Q: What does MGGAC give for a Ca-for-Mg substitution in Cu₂Ce₂Mg (P4/mbm, #127) (sublattice concentration 1/6) (remark: doubtful)?
A: The density of electronic states g(E) within roughly 0.4 eV on either side of the Fermi level is 1.016 states/eV per atom.

Task: estimate the r²SCAN result for the (100) surface plane of FeIrCaGe₂ (I4̄m2, #119) (d_slab = 8.1 Å).
Answer: density of electronic states g(E) within roughly 0.2 eV on either side of the Fermi level 0.398 states/eV per atom, spin polarisation of the electronic states near the Fermi level 14.46 % and largest single-site spin moment (m_max) 2.664 μ_B